{"compound": "amorphous In-Zn oxide (In:Zn = 2:1)", "system": "O atom (neighbours In at 2.07 Å (which has 5 O), In at 2.13 Å (5 O), In at 2.15 Å (6 O)), defect-free, quenched sample 3, 1 eV broadening, energy scale calibrated to ZnO's measured peak", "method": "r2SCAN with half a core hole", "remark": "such values missed their lab check; a learned potential made the glass", "onset of the O K-edge absorption (where the cross-section reaches 0.25 Mb) [eV]": 531.15, "centroid of the O K-edge absorption (over 528 to 548 eV) [eV]": 538.44, "peak energy of the O K-edge absorption (1st of 3 peaks) [eV]": 533.2, "peak energy of the O K-edge absorption (2nd of 3 peaks) [eV]": 538.2, "peak energy of the O K-edge absorption (3rd of 3 peaks) [eV]": 546.8}
{"compound": "amorphous In-Ga-Zn oxide (In:Ga:Zn = 2:3:1)", "system": "O atom (neighbours Ga at 1.86 Å (which has 4 O), In at 2.08 Å (5 O), In at 2.09 Å (6 O)), defect-free, quenched sample 5, 1 eV broadening, energy scale calibrated to ZnO's measured peak", "method": "r2SCAN with a full core hole", "remark": "such values missed their lab check; a learned potential made the glass", "onset of the O K-edge absorption (where the cross-section reaches 0.25 Mb) [eV]": 531.79, "centroid of the O K-edge absorption (over 528 to 548 eV) [eV]": 538.60, "peak energy of the O K-edge absorption (1st of 3 peaks) [eV]": 533.8, "peak energy of the O K-edge absorption (2nd of 3 peaks) [eV]": 539.5, "peak energy of the O K-edge absorption (3rd of 3 peaks) [eV]": 545.0}
{"compound": "amorphous ternary oxide containing gallium and zinc in a mole ratio of 2 to 1", "system": "O atom (neighbours Ga at 1.84 Å (which has 4 O), Ga at 1.84 Å (5 O), Zn at 2.05 Å (4 O)), defect-free, melt-quenched sample 5, broadened by 1 eV, energy scale aligned to the experimental peak of ZnO", "method": "r2SCAN with half a core hole", "remark": "such values missed their lab check; a learned potential made the glass", "onset of the O K-edge absorption (where the cross-section reaches 0.25 Mb) [eV]": 532.43, "centroid of the O K-edge absorption (over 528 to 548 eV) [eV]": 539.14, "peak energy of the O K-edge absorption (1st of 2 peaks) [eV]": 535.5, "peak energy of the O K-edge absorption (2nd of 2 peaks) [eV]": 537.8}
{"compound": "amorphous ternary oxide containing gallium and zinc in a mole ratio of 1 to 1", "system": "O atom (neighbours Ga at 1.87 Å (which has 4 O), Zn at 1.99 Å (4 O), Zn at 2.04 Å (4 O), Zn at 2.08 Å (4 O)), defect-free, melt-quenched sample 8, broadened by 1 eV, energy scale aligned to the experimental peak of ZnO", "method": "r2SCAN with a full core hole", "remark": "such values missed their lab check; a learned potential made the glass", "onset of the O K-edge absorption (where the cross-section reaches 0.25 Mb) [eV]": 532.68, "centroid of the O K-edge absorption (over 528 to 548 eV) [eV]": 538.58, "peak energy of the O K-edge absorption (1st of 2 peaks) [eV]": 534.6, "peak energy of the O K-edge absorption (2nd of 2 peaks) [eV]": 539.2}
{"compound": "amorphous ternary oxide containing indium and gallium in a mole ratio of 3 to 1", "system": "O atom (of those within 4 Å) whose 1s level changes most at an O vacancy (charge +2)", "method": "LAK with a full core hole on r2SCAN geometries", "remark": "such values missed their lab check; a learned potential made the glass; some sites aren't minima in HSE06; some sites include a lasting rearrangement of the glass", "onset of the O K-edge absorption (where the cross-section reaches 0.25 Mb, with 1 eV broadening, calibrated to ZnO's measured peak, mean over the 6 sites where it's bonded to 3 In) [eV]": 530.96, "onset of the O K-edge absorption (where the cross-section reaches 0.25 Mb, with 1 eV broadening, calibrated to ZnO's measured peak, mean over the 6 sites where it's bonded to 3 In and 1 Ga) [eV]": 531.83, "onset of the O K-edge absorption (where the cross-section reaches 0.25 Mb, with 1 eV broadening, calibrated to ZnO's measured peak, mean over the 8 sites where it's bonded to 4 In) [eV]": 531.33, "centroid of the O K-edge absorption (over 528 to 548 eV, with 1 eV broadening, calibrated to ZnO's measured peak, mean over 35 sites) [eV]": 538.29, "centroid of the O K-edge absorption (over 528 to 548 eV, with 1 eV broadening, calibrated to ZnO's measured peak, lowest of 35 sites) [eV]": 537.69, "centroid of the O K-edge absorption (over 528 to 548 eV, with 1 eV broadening, calibrated to ZnO's measured peak, highest of 35 sites) [eV]": 539.02}
{"compound": "amorphous phase of In-Ga-Zn-O with 1:3:6 cation stoichiometry", "system": "O atom (of a hydroxyl; neighbours Zn at 1.97 Å (which has 4 O), Zn at 2.07 Å (4 O), In at 2.34 Å (6 O); H at 0.993 Å; 0.99 Å from the defect) at interstitial H (charge +1; as a hydroxyl; nearest metals Zn at 2.3 Å, Zn at 2.4 Å, Zn at 2.5 Å, Zn at 2.6 Å and In at 2.8 Å), spectral broadening 1 eV, measured ZnO peak used as the energy calibration standard", "method": "LAK with a full core hole on r2SCAN geometries", "remark": "such values missed their lab check; a learned potential made the glass; includes a lasting rearrangement of the glass", "onset of the O K-edge absorption (where the cross-section reaches 0.25 Mb) [eV]": 533.61, "centroid of the O K-edge absorption (over 528 to 548 eV) [eV]": 539.49, "peak energy of the O K-edge absorption (1st of 3 peaks) [eV]": 538.9, "peak energy of the O K-edge absorption (2nd of 3 peaks) [eV]": 544.3, "peak energy of the O K-edge absorption (3rd of 3 peaks) [eV]": 546.9}
{"compound": "amorphous InGaZnO4 generated with a cooling rate of 270 K/ps", "system": "O atom (neighbours Ga at 1.87 Å (which has 4 O), Zn at 2.06 Å (4 O), Ga at 2.18 Å (5 O), In at 2.23 Å (5 O)), defect-free, melt-quenched sample 5, broadened by 1 eV, energy scale aligned to the experimental peak of ZnO", "method": "LAK with a full core hole on r2SCAN geometries", "remark": "such values missed their lab check; a learned potential made the glass", "onset of the O K-edge absorption (where the cross-section reaches 0.25 Mb) [eV]": 532.21, "centroid of the O K-edge absorption (over 528 to 548 eV) [eV]": 538.25, "peak energy of the O K-edge absorption (1st of 2 peaks) [eV]": 534.2, "peak energy of the O K-edge absorption (2nd of 2 peaks) [eV]": 538.3}
{"compound": "amorphous phase of In-Ga-Zn-O with 2:1:3 cation stoichiometry", "system": "O atom (neighbours Ga at 1.84 Å (which has 4 O), In at 2.08 Å (6 O), In at 2.17 Å (6 O)), defect-free, melt-quenched sample 6, broadened by 1 eV, energy scale aligned to the experimental peak of ZnO", "method": "r2SCAN with a full core hole", "remark": "such values missed their lab check; a learned potential made the glass", "onset of the O K-edge absorption (where the cross-section reaches 0.25 Mb) [eV]": 532.01, "centroid of the O K-edge absorption (over 528 to 548 eV) [eV]": 538.57, "peak energy of the O K-edge absorption (1st of 3 peaks) [eV]": 534.0, "peak energy of the O K-edge absorption (2nd of 3 peaks) [eV]": 538.0, "peak energy of the O K-edge absorption (3rd of 3 peaks) [eV]": 543.3}
{"compound": "amorphous Ga-Zn oxide (Ga:Zn = 5:1)", "system": "O atom (of a hydroxyl; neighbours Ga at 1.90 Å (which has 4 O), Zn at 1.97 Å (4 O); H at 1.032 Å; 1.03 Å from the defect) at interstitial H (charge +1; as a hydroxyl; nearest metals Ga at 2.3 Å, Zn at 2.3 Å, Ga at 2.7 Å, Ga at 3.0 Å and Ga at 3.6 Å), 1 eV broadening, energy scale calibrated to ZnO's measured peak", "method": "r2SCAN with half a core hole", "remark": "such values missed their lab check; a learned potential made the glass", "onset of the O K-edge absorption (where the cross-section reaches 0.25 Mb) [eV]": 533.56, "centroid of the O K-edge absorption (over 528 to 548 eV) [eV]": 540.45, "peak energy of the O K-edge absorption (1st of 4 peaks) [eV]": 535.6, "peak energy of the O K-edge absorption (2nd of 4 peaks) [eV]": 538.2, "peak energy of the O K-edge absorption (3rd of 4 peaks) [eV]": 542.4, "peak energy of the O K-edge absorption (4th of 4 peaks) [eV]": 546.2}
{"compound": "amorphous ternary oxide containing gallium and zinc in a mole ratio of 1 to 5", "system": "O atom (neighbours Ga at 1.87 Å (which has 4 O), Zn at 1.96 Å (4 O), Zn at 2.02 Å (3 O), Zn at 2.26 Å (4 O); 2.62 Å from the defect) at an O vacancy (charge 0; the missing O was bonded to 1 Ga and 2 Zn; nearest metals Ga at 1.5 Å, Zn at 1.5 Å, Zn at 1.8 Å, Ga at 3.1 Å and Zn at 3.2 Å), spectral broadening 1 eV, measured ZnO peak used as the energy calibration standard", "method": "LAK with a full core hole on r2SCAN geometries", "remark": "such values missed their lab check; a learned potential made the glass", "onset of the O K-edge absorption (where the cross-section reaches 0.25 Mb) [eV]": 532.22, "centroid of the O K-edge absorption (over 528 to 548 eV) [eV]": 538.65, "peak energy of the O K-edge absorption (1st of 2 peaks) [eV]": 533.7, "peak energy of the O K-edge absorption (2nd of 2 peaks) [eV]": 542.2}
{"compound": "amorphous ternary oxide containing indium and gallium in a mole ratio of 1 to 2", "system": "O atom (neighbours Ga at 1.84 Å (which has 4 O), Ga at 1.88 Å (4 O), Ga at 2.00 Å (6 O)), defect-free, melt-quenched sample 8, broadened by 1 eV, energy scale aligned to the experimental peak of ZnO", "method": "r2SCAN with half a core hole", "remark": "such values missed their lab check; a learned potential made the glass", "onset of the O K-edge absorption (where the cross-section reaches 0.25 Mb) [eV]": 533.05, "centroid of the O K-edge absorption (over 528 to 548 eV) [eV]": 539.20, "peak energy of the O K-edge absorption (1st of 2 peaks) [eV]": 535.8, "peak energy of the O K-edge absorption (2nd of 2 peaks) [eV]": 539.9}
{"compound": "amorphous ternary oxide containing indium and zinc in a mole ratio of 5 to 1", "system": "O atom (neighbours In at 2.11 Å (which has 5 O), In at 2.12 Å (6 O), In at 2.13 Å (4 O); 2.41 Å from the defect) at an O vacancy (charge +2; the missing O was bonded to 4 In; nearest metals In at 2.4 Å, In at 2.4 Å, In at 2.6 Å, In at 2.7 Å and In at 3.6 Å), spectral broadening 1 eV, measured ZnO peak used as the energy calibration standard", "method": "r2SCAN with half a core hole", "remark": "such values missed their lab check; a learned potential made the glass", "onset of the O K-edge absorption (where the cross-section reaches 0.25 Mb) [eV]": 530.94, "centroid of the O K-edge absorption (over 528 to 548 eV) [eV]": 538.24, "peak energy of the O K-edge absorption (1st of 4 peaks) [eV]": 533.5, "peak energy of the O K-edge absorption (2nd of 4 peaks) [eV]": 536.6, "peak energy of the O K-edge absorption (3rd of 4 peaks) [eV]": 540.6, "peak energy of the O K-edge absorption (4th of 4 peaks) [eV]": 546.1}